DFT results

[DD-r2SCAN + one-dimensional multiphonon theory with HSE06 coupling] monoclinic ZnGaInO₄ in P2/m, No. 10, N_O–Vac_Zn, cation-ordered structure, O site coordinated by 2 Ga + 2 Zn, average distance 1.99 Å, total magnetic moment 1 μB for q = +2 and 2 μB for q = +1, metastable configuration for q = +2 (remark: the same atoms are lower as another defect; the carrier changes its orbital on the way; from an extrapolated curve; such values missed their lab check badly, and real capture can be far faster): direct non-radiative multiphonon capture cross-section for holes at 300 K, defect initially in charge state +1 = 2.7e-18 cm²
[B3LYP-D4/C-PCM] intermediate in the aqueous cleavage of the B-O bond of B(OH)2-OSi(OH)3 (a cluster model of borosilicate glass) by F⁻, 6 further explicit waters, etchant at 1 mol/L, associative path; at this point: adduct: d(B–O) for the bond to the leaving group = 1.448 Å, new-bond length d(B–F) = 1.483 Å, angle between the newly bound group and the leaving group at the reaction center = 108 deg
[TASK on r2SCAN+rVV10 geometries] wurtzite-type Al₀.₆₇Sc₀.₃₃N(0001) capacitor with Ti-terminated TiN(111) electrodes at zero bias, 8 cation planes thick, ordered alloy with zigzag chains of the rarer cation, rock-salt TiN strained to fit the film, single domain, with 1/3 F added for each outermost cation at its top interface, at the bottom electrode (remark: the same calculation in r2SCAN+rVV10 missed its lab check; the electrode is strained by up to 5.6%; an interface reacted; a band edge is near the Fermi level in r2SCAN+rVV10, so carriers may spill into the film; includes any change in the interface's bonding): ΔΦ_B for electrons (P away from electrode − P toward electrode) = -1.31 eV
[r2SCAN+rVV10] single tungsten adatom on the (100) surface of copper with quarter-monolayer iodine coverage (remark: the added element's arrangement is assumed): d_TS(ad–Cu), shortest, lowest-barrier hop = 2.32 Å, elevation above the unadsorbed surface's outermost atom at the activated state of the easiest hop = -0.10 Å, net Bader charge at the saddle point of the lowest-energy hopping path = 0.73 e, absolute Hirshfeld spin moment of the adatom at the saddle point of the easiest hop = 2.51 Bohr magnetons